DFT results

Task: estimate the r2SCAN ΔSCF on r2SCAN+rVV10 geometries result for an S atom (bonded to H and C, and to Ti of the surface) of intact adsorbed MeSH on pristine (001) facet of C54-type TiSi<sub>2</sub> (surface concentration Γ = 0.64 nm⁻²) (remark: its lab check passed, but had no case like this; the thin slab distorts; the surface is metastable, as it has a lower form).
Answer: core-level S 2p3/2 binding energy (from the Fermi level, calibrated to one measured line) 164.07 eV

Q: What does PBEsol ΔSCF on r2SCAN+rVV10 geometries give for an S atom (in F3S; bonded to 3 F, and to Ru of the surface) of reacted SF6 (split into F3S (on Ru), 2 × F (on Al and Ru) and F (on Al)) on clean (110) surface of RuAl (surface concentration Γ = 1.00 nm⁻²) (remark: its lab check passed, but had no case like this; other products may be lower)?
A: The core-level S 2p3/2 binding energy (from the Fermi level, calibrated to one measured line) is 166.89 eV.

Task: estimate the r2SCAN ΔSCF on r2SCAN+rVV10 geometries result for an S atom (bonded to H and C, and to Al of the surface) of intact adsorbed EtSH on am-Al<sub>2</sub>O<sub>3</sub> with a surface F concentration of 7.2 at./nm² (surface concentration Γ = 0.90 nm⁻²) (remark: its lab check passed, but had no case like this; one small patch, and a learned potential made the glass; the surface is metastable, as it has a lower form; a bond of the surface opens).
Answer: core-level S 2p3/2 binding energy (from the vacuum level of the adsorbate-free surface, calibrated to one measured line) 170.52 eV

Task: estimate the RPBE ΔSCF on r2SCAN+rVV10 geometries result for an S atom (bonded to 2 C, and to Ru of the surface) of intact adsorbed thiophene on Ru(0001), with a quarter layer of O in hcp hollows (2×2) (coverage 0.99 per nm²) (remark: its lab check passed, but had no case like this; partly dissociated, with a bond stretched by over 18%; a bond of the surface opens).
Answer: core-level S 2p3/2 binding energy (from the Fermi level, calibrated to one measured line) 162.47 eV

Q: What does RPBE ΔSCF on r2SCAN+rVV10 geometries give for an S atom (in F2S; bonded to 2 F, and to O and Ir of the surface) of reacted SF4 (split into F2OS (with O from the slab, on Ir) and 2 × F (on Ir)) on Ir(111), with a quarter layer of O in fcc hollows (2×2) (coverage 0.98 per nm²) (remark: its lab check passed, but had no case like this; other products may be lower)?
A: The core-level S 2p3/2 binding energy (from the Fermi level, calibrated to one measured line) is 167.29 eV.

Task: estimate the PBEsol ΔSCF on r2SCAN+rVV10 geometries result for an S atom (in a molecule with no bond to the surface; bonded to 3 O and C) of intact adsorbed MeSO3H on amorphous SiO<sub>2</sub> with 4.1 OH groups/nm² (surface concentration Γ = 0.69 nm⁻²) (remark: its lab check passed, but had no case like this; one small patch, and a learned potential made the glass; the surface is metastable, as it has a lower form).
Answer: core-level S 2p3/2 binding energy (from the vacuum level of the adsorbate-free surface, calibrated to one measured line) 173.92 eV

Task: estimate the r2SCAN ΔSCF on r2SCAN+rVV10 geometries result for an S atom (bonded to O and 2 Cl, and to Si of the surface) of intact adsorbed SOCl2 on clean (010) face of orthorhombic NiSi (Pnma, shortest axis b) (surface concentration Γ = 0.89 nm⁻²) (remark: its lab check passed, but had no case like this; the thin slab distorts; the surface is metastable, as it has a lower form; at best metastable, as a reacted form is lower).
Answer: core-level S 2p3/2 binding energy (from the Fermi level, calibrated to one measured line) 164.03 eV

Task: estimate the PBEsol ΔSCF on r2SCAN+rVV10 geometries result for an S atom (in O2S; bonded to 2 O, and to Si of the surface) of reacted SO2 (inserted into a surface Si-Si bond) on H–Si(100)(2×1) with one Si–H bond per dimer atom (surface concentration Γ = 0.85 nm⁻²) (remark: its lab check passed, but had no case like this; other products may be lower; less sure, as electrons probably drifted into a level that the hole pulls down).
Answer: core-level S 2p3/2 binding energy (from the vacuum level of the adsorbate-free surface, calibrated to one measured line) 169.85 eV

Q: What does r2SCAN ΔSCF on r2SCAN+rVV10 geometries give for an S atom (in CH3O3S; bonded to 3 O and C) of the adsorbed product of the step OH* + MeSO3H → O3SMe* + H2O on OH-terminated m-ZrO<sub>2</sub>(-111) (4.5 bridging OH nm⁻²) (surface concentration Γ = 0.75 nm⁻²) (remark: its lab check passed, but had no case like this; the product may have lower forms)?
A: The core-level S 2p3/2 binding energy (from the vacuum level of the adsorbate-free surface, calibrated to one measured line) is 173.57 eV.

Q: What does r2SCAN ΔSCF on r2SCAN+rVV10 geometries give for an S atom (bonded to H and C, and to Ga of the surface) of intact adsorbed EtSH on clean (110) surface of GaAs (surface concentration Γ = 0.74 nm⁻²) (remark: its lab check passed, but had no case like this)?
A: The core-level S 2p3/2 binding energy (from the vacuum level of the adsorbate-free surface, calibrated to one measured line) is 168.55 eV.

Task: estimate the RPBE ΔSCF on r2SCAN+rVV10 geometries result for an S atom (bonded to 4 Mo of the surface) of reacted SOCl2 (split into S (on Mo), O (on Mo) and 2 × Cl (on Mo)) on clean Mo(110) surface (surface concentration Γ = 0.89 nm⁻²) (remark: other products may be lower).
Answer: core-level S 2p3/2 binding energy (from the Fermi level, calibrated to one measured line) 161.70 eV

Task: estimate the PBEsol ΔSCF on r2SCAN+rVV10 geometries result for an S atom (bonded to H and C, and to Hf of the surface) of intact adsorbed PhSH on amorphous HfO<sub>2</sub> with 6.7 OH groups/nm² (surface concentration Γ = 0.84 nm⁻²) (remark: its lab check passed, but had no case like this; one small patch, and a learned potential made the glass).
Answer: core-level S 2p3/2 binding energy (from the vacuum level of the adsorbate-free surface, calibrated to one measured line) 168.64 eV